Simulation summary

With r2SCAN meta-GGA, we obtain for Sr2CaMoO6(100) (Pmmn) (half a layer of O termination above O, Sr2CaMoO2, O and 2 O, from the bulk band edges) an ionization energy of 5.91 eV.

With HSE06 hybrid DFT, we obtain for the (01-15) surface of Sr3Nb2O8 (R-3m) (ending in O over 2 O, from the bulk band edges) an ionization energy of 7.41 eV.

Calculations on Aurivillius-phase barium bismuth tantalate(001) (I4/mmm) (BaO termination above 2 O, from the bulk band edges) with HSE06 hybrid DFT yield an ionization energy of 3.94 eV.

With HSE06 hybrid DFT, we obtain for SrCuScTe2S(001) (Cmcm) (half a layer of SrCuS termination above Te, from the bulk band edges) an ionization energy of 4.39 eV.

With r2SCAN meta-GGA, we obtain for the (103) surface of Bi2O2S (I4/mmm) (ending in O over Bi, from the bulk band edges) an ionization energy of 5.30 eV.

Calculations on disodium cyanamide(20-1) (C2/m) (N termination above Na, from the bulk band edges) with r2SCAN meta-GGA yield an ionization energy of 4.55 eV.

With HSE06 hybrid DFT, we obtain for cubic perovskite AgZnF3(210) (ZnF2 termination above AgF, from the bulk band edges) an ionization energy of 8.12 eV.

Calculations on SrZnSbF(102) (P4/nmm) (ZnF termination above Sb, from the bulk band edges) with r2SCAN meta-GGA yield an ionization energy of 3.59 eV.

With r2SCAN meta-GGA, we obtain for the (11-20) surface of Sr3GaRhO6 (R-3c) (ending in 2 Sr over 2 O, from the bulk band edges) an ionization energy of 2.57 eV.

With r2SCAN meta-GGA, we obtain for paralstonite barium calcium carbonate(0001) (half a layer of Ca termination above CO3, from the bulk band edges) an ionization energy of 5.16 eV.

Calculations on G-lanthanum disilicate(10-2) (La termination above 2 O, from the bulk band edges) with HSE06 hybrid DFT yield an ionization energy of 5.86 eV.

With r2SCAN meta-GGA, we obtain for strontium bismuth tantalate(100) (Aea2) (half a layer of O termination above SrBi2Ta2O3, from the bulk band edges) an ionization energy of 7.19 eV.